DFT results

r2SCAN run on K₂NiP₂ (space group Cmcm) finished: root-mean-square displacement of K along one axis at 0 K = 0.066 Å, root-mean-square displacement of Ni along one axis at 0 K = 0.050 Å, root-mean-square displacement of P along one axis at 0 K = 0.057 Å
r2SCAN run on tetragonal barium tungsten oxide, inner-shell 4f electrons of W atoms, reference: tungsten, in space group 229 finished: BE relative to the VBM = 32.24 eV, core-electron binding energy shift (ΔCEBE) = 0.84 eV, initial-state shift = -1.29 eV, screening contribution to the core-level shift = 2.13 eV
r2SCAN + SOC run on BiZrO₄ (space group P1̄), mobile electrons finished: Seebeck coefficient α for a doping density of 1e+18/cm³ at 900 K = -651 μV K⁻¹, Seebeck coefficient α for a doping density of 1e+19/cm³ at 900 K = -454 μV K⁻¹, Seebeck coefficient α for a doping density of 1e+20/cm³ at 900 K = -259 μV K⁻¹, Seebeck coefficient α for a doping density of 1e+21/cm³ at 900 K = -84 μV K⁻¹
r2SCAN run on dialuminum triselenide (Al₂Se₃) (space group Cc) finished: dν/dP of the highest-wavenumber mode = 5.2 cm-1/GPa, Grüneisen parameter γ_i of the highest-wavenumber mode = 0.39, lowest mode Grüneisen constant from 50 cm-1 upwards = 0.0, K_0 = 32 GPa
HSE06 run on strontium zincate (SrZnO₂) (space group P3₁21) finished: high-frequency dielectric constant = 3.39, refraction index = 1.84, double refraction = 0.004, R (below E_g) = 0.087, electronic contribution to the polarizability = 6.42 Å³ per formula unit
r2SCAN run on La₂NHTe (space group I4̄m2) finished: largest phonon frequency in the Brillouin zone = 1037 cm-1, maximum longitudinal phonon frequency at the Gamma point = 1029 cm-1, mean phonon frequency = 333 cm-1, Debye temperature θ_D from the average phonon frequency = 640 K, width of the widest forbidden frequency range between phonon bands = 331 cm-1, ZPE = 62.0 meV/atom
r2SCAN run on RbLaMo₂O₈ (space group P4/nnc) finished: Rb c-axis RMS displacement at 298 K = 0.165 Å, rms vibrational amplitude of rubidium in a direction perpendicular to c at 298 K = 0.128 Å, La c-axis RMS displacement at 298 K = 0.082 Å, rms vibrational amplitude of lanthanum in a direction perpendicular to c at 298 K = 0.084 Å, Mo c-axis RMS displacement at 298 K = 0.081 Å, rms vibrational amplitude of molybdenum in a direction perpendicular to c at 298 K = 0.091 Å
r2SCAN run on KCr₃S₅ (space group C2/m) finished: average vibrational frequency of the potassium atoms = 108 cm-1, average vibrational frequency of the chromium atoms = 230 cm-1, average vibrational frequency of the sulfur atoms = 263 cm-1
r2SCAN + SOC run on In2AlP3 (space group I-4m2), holes finished: maximum power factor divided by relaxation time at 300 K with a Seebeck coefficient magnitude of at least 100 μV/K = 9.0 ×10¹⁰ W/(m K² s), maximum power factor divided by relaxation time at 600 K with a Seebeck coefficient magnitude of at least 100 μV/K = 37 ×10¹⁰ W/(m K² s)
r2SCAN run on ordered Mg₀.₅Hg₀.₅S (space group Cm) finished: highest polar LO phonon frequency = 388 cm-1
r2SCAN run on BaCe₂MnS₅ (space group I4/mcm) finished: nearest-neighbour bond length d(Mn–S) = 2.33 Å, nearest-neighbour bond length d(Ce–S) = 2.79 Å, nearest-neighbour bond length d(Ba–S) = 3.41 Å
r2SCAN run on NiPdGe (space group P4/nmm) finished: phonon energy at which the cumulative resistivity at 77 K reaches 50% of its total = 11 meV
r2SCAN run on ordered In₀.₂₅Ga₁.₇₅O₃ (space group P1̄) finished: avg. on-site spring constant k of In = 303 N/m, avg. on-site spring constant k of Ga = 323 N/m, avg. on-site spring constant k of O = 252 N/m
r2SCAN + SOC run on CoAuS2 (space group R-3m) (remark: The undoped crystal's own electrons and holes change the coefficient by 10 μV/K or more up to 10¹⁹ per cm³ at 600 K and up to 10²⁰ at 900 K, and the second set's often at heavier doping and lower temperature too. Those values, of which some even have their sign reversed, hang on the gap, and on giving electrons and holes the same relaxation time. r2SCAN usually makes a gap too narrow. HSE06 gives these bands a gap of 1.19 eV) finished: Seebeck coefficient S of the undoped material at 300 K = -301 μV K⁻¹, Seebeck coefficient S of the undoped material at 600 K = -213 μV K⁻¹, Seebeck coefficient S of the undoped material at 900 K = -176 μV K⁻¹
r2SCAN+U run on Na2NiV2O4F6·2H2O (space group P21/c) finished: vibrational free energy at 50 K = 112 meV/atom, vibrational free energy at 100 K = 110 meV/atom, vibrational free energy at 200 K = 101 meV/atom, vibrational free energy at 298 K = 86 meV/atom, vibrational free energy at 600 K = 4 meV/atom, vibrational free energy at 1000 K = -154 meV/atom
HSE06 + SOC run on KBiS2 (space group R-3m), electrons finished: Seebeck coefficient α for a doping density of 1e+18/cm³ at 900 K = -549 μV K⁻¹, Seebeck coefficient α for a doping density of 1e+19/cm³ at 900 K = -352 μV K⁻¹, Seebeck coefficient α for a doping density of 1e+20/cm³ at 900 K = -170 μV K⁻¹